Simulation summary

Formula; Space group; Case; Functional; Remark; Result
amorphous phase of In-Ga-Zn-O with 5:1:3 cation stoichiometry; -; "O atom (of a hydroxyl; neighbours In at 2.11 Å (which has 6 O), Zn at 2.13 Å (5 O); H at 1.008 Å; 1.01 Å from the defect) at interstitial H (charge +1; as a hydroxyl; nearest metals In at 2.5 Å, In at 2.6 Å, Zn at 2.6 Å, In at 2.7 Å and Zn at 2.7 Å)"; HSE06 ΔSCF on r2SCAN geometries; "a learned potential made the glass; without the cell's charged background, about 0.2 eV higher per unit of positive charge"; O 1s core-level shift (CLS) from the mean O binding energy in the pristine film 1.12 eV
cubic zinc-blende AlN with 16.7% of the cations substituted by Sr and 16.7% by Hf; -; cell and ions relaxed to zero stress, single Al32Sr8Hf8N48 SQS cell; HSE06 on r2SCAN+rVV10 geometries; this method missed its lab check; calculated energy gap (counting any defect levels) 2.91 eV
O vacancy near the interface of Hf0.5Zr0.5O2/SiO2 on Si(001); -; 0.6 Å into the amorphous SiO2 from interface 2, the first interface of SiO2 with Hf0.5Zr0.5O2, at a site bonded to 2 Si, Fermi level at the VBM of Si, against O2 molecules; r²SCAN; "one site in one model; the carrier is trapped on other atoms nearby; not converged with the cell's size; not checked against measurements"; E^f (q = +1) 7.24 eV
GaAlAs2 (P-4m2) with C on 3.12% of the Al sites (3.4×10²⁰ cm⁻³); -; ordered alloy, periodic array of neutral dopants, at the undoped r2SCAN lattice, no spin-orbit coupling; LAK on r2SCAN geometries; not checked against measurements; "magnetic moment per impurity atom 0.84 Bohr magnetons; magnetisation projected onto the C atom 0.11 Bohr magnetons; magnetic moment on the nearest neighbors of C 0.18 Bohr magnetons"
reaction Rh(MeCp)(chd)* → Rh(MeCp)* + chd* on Rh(211) precovered with 11.2 H per nm²; -; 1.78 nm² cell, chd: 1,3-cyclohexadiene; optB88-vdW//rev-vdW-DF2; "the same calculation in rev-vdW-DF2 missed its lab check on clean surfaces' barriers; an adsorbate's ring lies on the surface, and has nearly left its metal; DFT didn't follow the whole path; an earlier saddle may be higher"; intrinsic activation energy of the surface step, from the adsorbed reactant 0.87 eV
hydroxylated α-Al2O3(0001), with 15.3 bridging OH per nm²; -; band of the Ru-C stretch of C bonded to O and Ru (one mode per cell) at the reacting site after the step Ru(dmbd)(CO)3 → Ru(dmbd)(CO)2* + CO (dmbd = 2,3-dimethylbutadiene), 1.4 nm² cell; GGA-PBEsol; "not checked against measurements; the product may have lower forms; less sure, as it couples to atoms that were held"; infrared intensity per cell for polarization perpendicular to the surface 3.5 km/mol
clean buckled-dimer Si(100)-p(2×2); -; "reaction MoO2Cl* → MoO2* + Cl* (further dissociation; following MoO2Cl2 → MoO2Cl* + Cl*; the grafted Mo is bonded to one Si of the surface), 1.18 nm² surface cell"; HSE06-D3(BJ)//r2SCAN+rVV10; "not checked against measurements; a lower path may exist; a spin crossing wasn't calculated; its electronic state is in doubt; other bonds change too; the products lie above the transition state; the saddle covers only part of the step"; forward barrier from the beginning of the reaction path 0.97 eV
reaction Ir(MeCp)(cod)* → Ir(cyclo[CCH2CH2CHCHCH2CH2CH])(MeCp)* + H* on Ir(211) precovered with 1.1 (MeCp) per nm²; -; 1.82 nm² cell, cod: 1,5-cyclooctadiene; rev-vdW-DF2; this method missed its lab check on clean surfaces' barriers; ETS relative to the gas-phase reactant -3.50 eV
amorphous phase of In-Ga-Zn-O with 1:4:1 cation stoichiometry; -; "O atom (bonded to 3 Ga; 2.75 Å from the defect) (the lower in shift of 2 such) at interstitial H (charge -1; as H on metal; nearest metals Ga at 1.7 Å, Zn at 1.8 Å, Ga at 2.8 Å, Ga at 3.0 Å and Ga at 3.1 Å)"; r²SCAN; "not checked against measurements; a learned potential made the glass; usually not the lowest form at this charge; without the cell's charged background, about 0.2 eV higher per unit of positive charge; with the core hole its sign may differ"; "ΔEB(O 1s, initial state) with respect to the pristine-film O average -0.50 eV; initial-state ΔBE(O 1s) vs. the same atom without the defect -0.14 eV"
Ni2Al3; P-3m1; Mn migration by the vacancy mechanism, on Al's site, paired with a vacancy of Al; r²SCAN; -; "Bader charge on Mn at the saddle point 0.51 e; Mn magnetic moment at the saddle point 3.79 Bohr magnetons; defect relaxation volume in the saddle-point configuration -1.0 Å^3; d_min(Mn-Ni) at the TS 2.47 Å; d_min(Mn-Al) at the TS 2.71 Å"
HfO2; Pca21; F_O–Ti_Hf complex, charge -1, spin 1, on the O site with 3 Hf at a mean 2.10 Å, about C1 symmetry, nucleus: O with 3 Hf at 2.09 to 2.18 Å and 1 Ti at 2.23 Å, 2.23 Å from the atom with the most spin; PBEsol on HSE06 geometries; the electron may be partly the host's own; "¹⁷O A_iso 1.56 MHz; anisotropic part b of the ¹⁷O hyperfine interaction (A∥ = a_iso + 2b) 1.21 MHz; CQ(¹⁷O) -1.14 MHz; atomic spin population (Voronoi partitioning) 0.041 electrons"
cubic O3Sc2; Ia-3; F_O–H_i complex, C1 geometry, q = 0; PBEsol at r2SCAN's lattice; -; "d_min(H–Sc) at the defect (80-atom host supercell, 1 k-point) 1.972 Å; ⟨d(F–Sc)⟩ (defect F, 2 neighbors, 80-site cell, 1 k-point) 2.185 Å"
Cl-covered Si0.5Ge0.5(100) surface (2×1, 1 Cl on each dimer atom); -; "etch step (*Ge)GeCl3 → *GeCl + GeCl2(g) (GeCl2 leaving; once the site has reacted with 2 HCl), reacting Ge with initial Ge–Cl 2.15, 2.15, 2.16 Å and Ge–Ge 2.49 Å, 2.15 Å and 2.49 Å bonds cleaved, 1.22 nm² supercell"; HSE06-D3(BJ)//r2SCAN+rVV10; "not checked against measurements; includes the strain of a crowded layer; may include the relief of strain in an etched pit; one random arrangement of the alloy"; reaction energy to the adsorbed final state, before desorption 0.12 eV
B2Hf; P6/mmm; vacancy-assisted potassium migration, occupying the Hf lattice site, associated with a missing Hf atom; r²SCAN; -; "Bader charge on K at the saddle point 0.45 e; K magnetic moment at the saddle point 0 Bohr magnetons; defect relaxation volume in the saddle-point configuration 9.4 Å^3; d_min(K-Hf) at the TS 2.42 Å; d_min(K-B) at the TS 2.53 Å"
substitution equilibrium [Ge(OH)6]²⁻ + C2H5NO2 ⇄ [Ge(C2H3NO2)(OH)4]²⁻ + 2 H2O in aqueous medium; -; ligand, in any protonation state: acetohydroxamate; PBE0-D3(BJ)/SMD//B3LYP-D4 with 12 explicit outer waters; not checked against measurements, and ωB97M-V/SMD's mean absolute error on binding constants is 2.5 log units; logarithm of the equilibrium constant (log_10 K) at 25 °C 7.4
H elimination from adsorbed SiH3CH3 to adsorbed SiH2CH3 on Si-terminated IrSi(011) (lattice axes b < a < c) carrying 5.1 F/nm²; -; surface cell area 1.57 nm²; r2SCAN+rVV10//rev-vdW-DF2; "not checked against measurements; it may split as it lands"; reaction energy E_rxn, non-interacting separate adsorbates -1.96 eV